Compound  Symmetry  System  Functional  Result
Ga2NAs  R3m  -  optB88-vdW  V/N 17 A^3/atom
CdZnCl4  -  sheet, +2% biaxial strain in its plane  optB88-vdW  valence band maximum below the vacuum level 8.2 eV